Simulation summary

SiO2 (P6322), Pb_Si center, 1-in-12 replacement
functional: PBEsol
energy of substitution: 7.6 eV

I6 Pd1 Rb2 (I4/m), neutral iodine on the palladium site, 36-atom cell
functional: HSE06
remark: doubtful
net μ_spin per cell: 1 μ_B

TiSi (Cmcm), (010) surface, 4.7 Å film
functional: HSE12s
density of states N(E) averaged over approximately EF ± 0.2 eV: 0.222 states/eV per atom

Pt5S2Se3Te5 (P3m1), V_Te⁰ center (site 1 of 5), supercell of 60 atoms
functional: HSE06+D3(BJ)
density of states N(E) averaged over approximately EF ± 0.4 eV: 0.207 states/eV per atom

La2Rh3Zn (R-3m), Al_Zn center, 1-in-4 replacement
functional: r2SCAN
a: 5.754 Å
lattice constant c: 11.92 Å
average bond length at the dopant site (6 nearest neighbors): 2.564 Å
relative change in volume per atom: 0.399 %

LaIn3Bi2 (C2/c)
functional: PBEsol
formation enthalpy: -0.3 eV/atom

YZr2N3 (I4/mmm), (0 0 1) surface, thickness t = 20.9 Å
functional: r2SCAN
nearest-neighbor distance averaged over all atoms: 2.247 Å
film thickness (nucleus to nucleus): 18.76 Å
closest atom–atom distance: 2.125 Å

Cd2Zn3Se5 (R3m)
functional: PBEsol
cell volume per atom: 25 Å³ per atom

CrCo5 (Cm)
functional: r2SCAN
remark: doubtful
bulk modulus K: 176 GPa

Sc3P (Pnma), (0 1 0) surface, thickness t = 12.4 Å
functional: r2SCAN
E_vac − EF: 3.2 eV

PdAuCu2In4Sn8 (C2/m)
functional: r2SCAN
formation enthalpy: 0.0 eV/atom

K2NaGaI4 (P2/m), neutral I vacancy (next to 2 Ga, 3 K and 1 Na), 32-atom cell
functional: HSE06
average nearest-neighbor outward relaxation at the defect site: -0.102 Å
largest displacement magnitude among host-lattice atoms: 0.762 Å